| Formula | Theory | Remark | Result |
|---|---|---|---|
| single W adatom at a square-microfacet (A-type) step on the Ir(111) surface | r2SCAN+rVV10 | this method missed its lab check on barriers | upper-terrace diffusion barrier (hopping) 0.654 eV; hopping activation energy along the base of the step 1.329 eV; interlayer hopping barrier Ea, upper step edge → lower terrace 1.135 eV; Schwoebel barrier for hopping over the step edge (descent saddle less terrace saddle) 0.356 eV; step-descent barrier by exchange, from the upper step edge 0.572 eV; EES (exchange), descent saddle relative to terrace saddle -0.207 eV |
| a single Ni adatom at an A step (with a square microfacet) of Ti(0001) | GGA-PBEsol | the same calculation in r2SCAN+rVV10 missed its lab check on barriers; the program warned about an electronic state | upper-terrace diffusion barrier (hopping) 0.226 eV; interlayer hopping barrier Ea, upper step edge → lower terrace 1.320 eV; step-descent barrier by exchange, from the upper step edge 0.394 eV |
| a single Zr adatom at a B step (with a triangular microfacet) of Pt(111) | GGA-PBEsol | the same calculation in r2SCAN+rVV10 missed its lab check on barriers; the adatom is metastable, as it's lower once it enters or rearranges the surface | upper-terrace diffusion barrier (hopping) 0.193 eV; hopping activation energy along the base of the step 0.590 eV; interlayer hopping barrier Ea, upper step edge → lower terrace 0.581 eV; Schwoebel barrier for hopping over the step edge (descent saddle less terrace saddle) 0.821 eV; step-descent barrier by exchange, from the upper step edge 0.062 eV; EES (exchange), descent saddle relative to terrace saddle 0.303 eV |
| single Ru adatom at a close-packed step of V(110) | RPBE | the same calculation in r2SCAN+rVV10 missed its lab check on barriers | upper-terrace diffusion barrier (hopping) 0.327 eV; hopping activation energy along the base of the step 0.361 eV; Schwoebel barrier for hopping over the step edge (descent saddle less terrace saddle) 1.358 eV; EES (exchange), descent saddle relative to terrace saddle 0.171 eV |
| a single Ag adatom at a close-packed step of Ni(100) | r2SCAN+rVV10 | this method missed its lab check on barriers | upper-terrace diffusion barrier (hopping) 0.410 eV; hopping activation energy along the base of the step 0.244 eV; interlayer hopping barrier Ea, upper step edge → lower terrace 0.819 eV; Schwoebel barrier for hopping over the step edge (descent saddle less terrace saddle) 0.455 eV; step-descent barrier by exchange, from the upper step edge 1.138 eV; EES (exchange), descent saddle relative to terrace saddle 0.774 eV |
| a single Ag adatom at a B step (with a triangular microfacet) of Hf(0001) | r2SCAN+rVV10 | this method missed its lab check on barriers; the slab's magnetism may be an artefact | upper-terrace diffusion barrier (hopping) 0.128 eV; hopping activation energy along the base of the step 0.363 eV; interlayer hopping barrier Ea, upper step edge → lower terrace 0.727 eV; Schwoebel barrier for hopping over the step edge (descent saddle less terrace saddle) 0.645 eV; step-descent barrier by exchange, from the upper step edge 0.806 eV; EES (exchange), descent saddle relative to terrace saddle 0.724 eV |
| single Ni adatom at a close-packed step of W(110) | GGA-PBEsol | the same calculation in r2SCAN+rVV10 missed its lab check on barriers | upper-terrace diffusion barrier (hopping) 0.528 eV; hopping activation energy along the base of the step 0.541 eV; interlayer hopping barrier Ea, upper step edge → lower terrace 0.853 eV; Schwoebel barrier for hopping over the step edge (descent saddle less terrace saddle) 0.500 eV |
| single Ag adatom at a square-microfacet (A-type) step on the Os(0001) surface | GGA-PBEsol | the same calculation in r2SCAN+rVV10 missed its lab check on barriers | upper-terrace diffusion barrier (hopping) 0.104 eV; hopping activation energy along the base of the step 0.411 eV; interlayer hopping barrier Ea, upper step edge → lower terrace 0.213 eV; Schwoebel barrier for hopping over the step edge (descent saddle less terrace saddle) 0.058 eV |